Computed values

crystal; case; functional; force pulling the GeCl fragment back toward the surface at 171.98 fs [eV/Å]; force pulling the GeCl fragment back toward the surface at 215.7 fs [eV/Å]
Cl-terminated Si₀.₅Ge₀.₅(100)-(2×1) (one Cl per dimer atom); recoil ejection of GeCl from the surface, kick along the outward normal to the group GeCl as a whole, which has 2 Ge-Ge and 1 Ge-Si bonds to the surface and whose Ge lies 2.05 Å below the highest atom, 1.22 nm² cell at 0 K, one trajectory after a recoil of 7.011 eV; r2SCAN molecular dynamics; 0.74; 0.35